r2SCAN+rVV10 run on monoclinic (P21/c) Hf0.5Zr0.5O2 with Ti on 12.5% of the cation sites, clamped to the polar phase's (001) plane at -2% biaxial strain, in its own lowest orientation, one quasi-random Hf14Zr14Ti4O64 cell finished: average effective coordination number of Ti = 6.0, average length of bonds to Ti = 2.003 Å, average effective coordination number of Hf = 6.7, average length of bonds to Hf = 2.108 Å, average effective coordination number of Zr = 6.6, average length of bonds to Zr = 2.117 Å
r2SCAN+rVV10 run on titanium-doped HfO2, antipolar orthorhombic phase (Pbca), dopant concentration 12.5% of cation sites, epitaxially strained to the (111) plane of the polar phase at +2% biaxial strain, in its own lowest-energy orientation, single Hf28Ti4O64 SQS finished: average effective coordination number of Ti = 6.3, average length of bonds to Ti = 2.052 Å, average effective coordination number of Hf = 6.8, average length of bonds to Hf = 2.144 Å, average effective coordination number of O = 3.4, average length of bonds to O = 2.129 Å